Hf$_2$Ni$_3$Si$_4$ in #164
functional: vdW-DF-C09
remark: doubtful: it includes the strain energy of another functional's geometry
E$_f$: -0.4 eV atom⁻¹